At the revTPSS level, the (001) face of Ba2HfO4 [I4/mmm, no. 139] (slab thickness = 20.0 Å) shows a conduction band minimum below the vacuum level of 0.71 eV.
According to PET-OMat-S (machine-learned potential), the (100) face of ScAu3 [Pmmn, no. 59] (slab thickness = 7.2 Å) has a surface energy γ of 0.96 J m-2.
At the MACE-MPA-0 (machine-learned potential) level, BaY2S3 [P-3m1] shows a lowest q = 0 optical phonon frequency ν_opt (minus sign if imaginary) of 80.61 cm⁻¹.
According to LAK, a neutral Zr vacancy defect (Vac_Zr) (4-fold site) in Zr3SiO8 [I-42m, no. 121] (24-site supercell) has a total spin moment per cell of 4 μ_B and a max. atomic spin moment ms of 0.704 μ_B.